Formula	Space group	Case	Functional	Phonon frequency at which cumulative κ_lat reaches 50% of the total [1/cm]	Phonon frequency at which cumulative κ_lat reaches 90% of the total [1/cm]
NaAcS2	I41/amd	at 300 K	r2SCAN+rVV10	30	129